tetragonal copper nitroprusside (FeCuC5N6O), -2.4% isotropic strain within the (001) plane; r2SCAN+rVV10; volume: 18.5 Å³ per atom
K2AlH5 in P4/mmm, #123; HSE06 hybrid DFT; bulk modulus: 21 GPa